DFT results

Compound; System; Method; net atomic charge of tellurium from intrinsic atomic orbitals [e]; Total IAO charge on the malonate ligand [e]; Mean IAO charge of the hydroxo ligands [e]; Maximum hydrogen IAO charge [e]
[Te(C₃H₃O₄)(OH)₃] dissolved in water; "seesaw, singlet, ligand bound by 1 carboxyl O, protonated at carboxyl O; ligand, in any protonation state: malonate"; ωB97M-V/SMD//B3LYP-D4 with no outer waters; 2.13; -0.71; -0.48; 0.419